Within r2SCAN meta-GGA, cubic ruthenium (Fm-3m, no. 225) (stretched along [111] with all other stress components relaxed to a constant 2 GPa hydrostatic tension, stress and strain in excess of their hydrostatic values) (remark: not checked against measurements; in r2SCAN an instability sets in before the peak) is found to have an ideal tensile strength (first peak of the true stress) of 50.3 GPa and an engineering tensile strain at the peak stress of 17.5 %. Sc replacing Cu at the Σ5 [001](310) symmetrical tilt boundary of fcc Cu (1 Sc per 0.20 nm² of GB, tension ⊥ GB, 0 K, fixed lateral cell, 40-site bicrystal, min. lateral size 3.6 Å, GB–GB distance 12 Å) was studied in r2SCAN meta-GGA (remark: not checked against measurements; usually a few % past an instability), where its ideal tensile strength (the highest normal stress) equals 18.7 GPa.